formula; space group; case; method; cell volume per atom [Å³/atom]
Sn₂GeSi; R3m; -; GFN1-xTB (tight binding); 28
Hf3SiO8; Cmmm; Pmmn order; r2SCAN meta-GGA; 11